DFT results

According to r²SCAN+rVV10, the reaction CH2CH(CH3)2* → H* + CH2C(CH3)2(g) (β-hydride elimination; the group's β H atom goes to a surface Ge atom that is two bonds from its site) at the two atoms of one dimer (Ge-CH2CH(CH3)2 and Ge-H) on otherwise uncovered germanium (001) surface with 2×1 periodicity (2.56 nm² supercell) has a ZPE contribution to the activation energy of -0.18 eV and a ΔZPE of reaction (to separated products) of -0.14 eV.
At the LAK with a full core hole on r²SCAN geometries level, an O atom (neighbours Ga at 1.82 Å (which has 4 O), Ga at 1.92 Å (5 O), Ga at 1.98 Å (5 O)) in amorphous ternary oxide containing gallium and zinc in a mole ratio of 5 to 1 (pristine structure from quench run 6, 1 eV line broadening, absolute energy scale set by the measured peak of ZnO) (remark: such values missed their lab check; a learned potential made the glass) shows an O K-edge XANES onset energy at σ = 0.25 Mb of 532.58 eV, an O K-edge XAS centroid (528–548 eV) of 538.78 eV, a location of the 1st of 3 maxima in the O K-edge absorption cross-section of 534.3 eV, an O K-edge XAS peak position (peak 2 of 3) of 539.6 eV and a hν at O K-edge XAS peak 3 of 3 of 542.9 eV.
At the r²SCAN+rVV10 level, layered hexagonal (held flat) ZnO with Mn on 33.3% of the cation sites (stress-free, one quasi-random Zn32Mn16O48 cell) shows a V per cation of 23.28 Å3, an axial ratio of 1.279 and a net spin magnetization per simulation cell (FM initial moments) of 79.5 Bohr magnetons.
According to HSE06, the complex formed by substitutional sulfur on the oxygen site and substitutional zirconium on the hafnium site (S_O–Zr_Hf) in monoclinic HfO2 (charge +1, spin 1/2, on the O site with 3 Hf at a mean 2.08 Å, about C1 symmetry, nucleus: S with 2 O at 2.35 to 2.58 Å, 3 Hf at 2.43 to 2.78 Å and 1 Zr at 2.89 Å, part of the defect and with the most spin) (remark: this charge is never the stable one) has a ³³S nuclear quadrupole coupling constant of -32.5 MHz, an asymmetry parameter η of 0.17, a N↑ − N↓ in the atom's Voronoi cell of 0.545 electrons, a local s-channel spin population (PAW-sphere projection) of 0.014 electrons, a p-projected spin magnetization within the atom's PAW sphere of 0.360 electrons and a Nd↑ − Nd↓ in the atom's PAW sphere of 0.005 electrons.